With hybrid DFT (HSE06), we obtain for the (10-10) surface plane of BiSc2Se (space group R-3m) (5.7 Å thin film) (remark: doubtful: it includes the strain energy of another functional's geometry) a surface energy of 0.93 J/m².
With optB88-vdW, we obtain for Ag3AuIn8 (space group Pm-3m) a density of states within about 0.4 eV of the Fermi level of 0.375 states/eV per atom.
Calculations on the B_{N} defect (next to 5 Sc and 1 Ti) in N3Sc2Ti (space group I4/mmm) (1 in every 15 substituted) with DFT (r2SCAN) yield a density of states within about 0.4 eV of the Fermi level of 0.172 states/eV per atom.
Calculations on the Rh_{Ge} defect in CuAl2-type iron digermanide (1 in every 16 substituted) with r2SCAN+rVV10 yield a density of states within about 0.4 eV of the Fermi level of 0.470 states/eV per atom, a spin polarisation near the Fermi level of -19.01 %, a net spin moment of the cell of 14.99 μB and a largest spin moment on one atom of 2.237 μB.